Computed values

## baddeleyite-type hafnium(IV) oxide, defect pair of Ti substituting for Hf and a N interstitial (Ti_{Hf}–N_{i}), charge +2, spin 1/2, about C1 symmetry, nucleus: O with 1 N at 1.36 Å, 1 Ti at 2.22 Å and 2 Hf at 2.29 to 2.40 Å, 1.36 Å from the atom with the most spin
r2SCAN on HSE06 geometries results
quadrupole coupling eQVzz/h of ¹⁷O: -11.6 MHz
net spin on the atom (in its Voronoi cell): 0.118 electrons

## c-diindium trioxide, defect pair of Al substituting for In and Mo substituting for In (Al_{In}–Mo_{In}), charge +2, spin 1/2, on the In site with 6 O at a mean 2.18 Å and the In site with 6 O at a mean 2.19 Å, about C1 symmetry, nucleus: O with 1 Mo at 1.94 Å and 3 In at 2.23 to 2.35 Å, 1.94 Å from the atom with the most spin
r2SCAN on HSE06 geometries results
quadrupole coupling eQVzz/h of ¹⁷O: 1.83 MHz
net spin on the atom (in its Voronoi cell): 0.054 electrons

## β-gallium sesquioxide (C2/m, no. 12), defect pair of Li substituting for Ga and Sn substituting for Ga (Li_{Ga}–Sn_{Ga}), charge +1, spin 1, on the Ga site with 4 O at a mean 1.84 Å and the Ga site with 6 O at a mean 2.00 Å, about Cs symmetry, nucleus: O with 3 Ga at 1.85 to 1.96 Å, 2.51 Å from the atom with the most spin, mean of 2 alike
r2SCAN on HSE06 geometries results
quadrupole coupling eQVzz/h of ¹⁷O: 3.14 MHz
net spin on the atom (in its Voronoi cell): 0.143 electrons

## hafnon (hafnium(IV) silicate), defect pair of F substituting for O and F substituting for O (F_{O}–F_{O}), charge +1, spin 1/2, about C2 symmetry, nucleus: O with 1 Si at 1.63 Å and 2 Hf at 2.12 to 2.26 Å, 3.49 Å from the atom with the most spin, mean of 2 alike
r2SCAN on HSE06 geometries results
remark: this charge is never the stable one
quadrupole coupling eQVzz/h of ¹⁷O: -2.68 MHz
net spin on the atom (in its Voronoi cell): 0.003 electrons

## monoclinic zirconium(IV) oxide, defect pair of Sc substituting for Zr and a H interstitial (Sc_{Zr}–H_{i}), charge +1, spin 1/2, about C1 symmetry, nucleus: O with 1 H at 1.85 Å, 2 Zr at 2.07 to 2.20 Å and 1 Sc at 2.11 Å, 2.68 Å from the atom with the most spin
r2SCAN on HSE06 geometries results
remark: a lower, rearranged state exists
quadrupole coupling eQVzz/h of ¹⁷O: -1.55 MHz
net spin on the atom (in its Voronoi cell): 0.104 electrons

## sapphire (aluminum(III) oxide), defect pair of F substituting for O and Hf substituting for Al (F_{O}–Hf_{Al}), charge +1, spin 1/2, about C1 symmetry, nucleus: O with 4 Al at 1.88 to 2.04 Å, 3.03 Å from the atom with the most spin
r2SCAN on HSE06 geometries results
quadrupole coupling eQVzz/h of ¹⁷O: 2.33 MHz
net spin on the atom (in its Voronoi cell): 0.027 electrons

## hexagonal lanthanum sesquioxide, defect pair of Hf substituting for La and an O interstitial (Hf_{La}–O_{i}), charge +2, spin 1/2, about C1 symmetry, nucleus: O with 1 O at 2.43 Å and 5 La at 2.65 to 2.77 Å, with the most spin
r2SCAN on HSE06 geometries results
quadrupole coupling eQVzz/h of ¹⁷O: -11.1 MHz
net spin on the atom (in its Voronoi cell): 0.657 electrons

## rutile GeO2 (P42/mnm), Os on Ge's site, charge 0, spin 1, about D2h symmetry, nucleus: O with 2 Ge at 1.86 to 1.89 Å and 1 Os at 1.97 Å, 1.97 Å from the atom with the most spin, mean of 4 alike
r2SCAN on HSE06 geometries results
quadrupole coupling eQVzz/h of ¹⁷O: 6.41 MHz
net spin on the atom (in its Voronoi cell): 0.088 electrons

## magnesium monoxide, defect pair of F substituting for O and a Mg monovacancy (F_{O}–V_{Mg}), charge 0, spin 1/2, about C4v symmetry, nucleus: O with 5 Mg at 2.14 to 2.23 Å, with the most spin
r2SCAN on HSE06 geometries results
remark: HSE06, which gave the structure, may spread the hole too far
quadrupole coupling eQVzz/h of ¹⁷O: -11.1 MHz
net spin on the atom (in its Voronoi cell): 0.608 electrons

## hafnium zirconate (Pc, no. 7), defect pair of Al substituting for Zr and a H interstitial (Al_{Zr}–H_{i}), polar orthorhombic phase, Hf and Zr in alternate (001) planes, charge +1, spin 1/2, about C1 symmetry, nucleus: O with 1 Al at 1.97 Å, 2 Hf at 2.16 to 2.27 Å and 1 Zr at 2.39 Å, 2.53 Å from the atom with the most spin
r2SCAN on HSE06 geometries results
remark: a lower, rearranged state exists
quadrupole coupling eQVzz/h of ¹⁷O: -1.23 MHz
net spin on the atom (in its Voronoi cell): 0.025 electrons

## α-quartz SiO2 (P3221), interstitial Ir, charge 0, spin 1/2, about C1 symmetry, nucleus: O with 2 Si at 1.63 to 2.03 Å and 1 Ir at 1.97 Å, 1.97 Å from the atom with the most spin
DD-PBE0 on HSE06 geometries results
remark: the sign means little, as η is near 1
quadrupole coupling eQVzz/h of ¹⁷O: 5.40 MHz

## zirconium(IV) silicate (I41/amd, no. 141), La substituting for Zr (La_{Zr}), charge +1, spin 1, about C1 symmetry, nucleus: O with 1 Si at 1.66 Å and 2 Zr at 2.23 to 2.29 Å, 5.67 Å from the atom with the most spin
PBEsol on HSE06 geometries results
remark: the defect's images may have set the spin's place; the sign means little, as η is near 1
quadrupole coupling eQVzz/h of ¹⁷O: -2.05 MHz

## disilicon dinitride oxide (Cmc21, no. 36), defect pair of F substituting for O and F substituting for O (F_{O}–F_{O}), charge -1, spin 1/2, about Cs symmetry, nucleus: O with 2 Si at 1.63 to 1.64 Å, 3.86 Å from the atom with the most spin, mean of 2 alike
r2SCAN on HSE06 geometries results
remark: this charge is never the stable one
quadrupole coupling eQVzz/h of ¹⁷O: -5.34 MHz
net spin on the atom (in its Voronoi cell): 0.002 electrons

## anatase titanium(IV) oxide, Mn substituting for Ti (Mn_{Ti}), charge -2, spin 5/2, about D2d symmetry, nucleus: O with 2 Ti at 1.86 to 1.87 Å and 1 Mn at 2.19 Å, 2.19 Å from the atom with the most spin, mean of 2 alike
DD-PBE0 on HSE06 geometries results
remark: the sign means little, as η is near 1
quadrupole coupling eQVzz/h of ¹⁷O: 1.09 MHz

## zinc monoxide, Rh substituting for Zn (Rh_{Zn}), charge +1, spin 1, about C3v symmetry, nucleus: O with 3 Zn at 2.01 Å and 1 Rh at 2.07 Å, 2.07 Å from the atom with the most spin
r2SCAN on HSE06 geometries results
quadrupole coupling eQVzz/h of ¹⁷O: -3.24 MHz
net spin on the atom (in its Voronoi cell): -0.003 electrons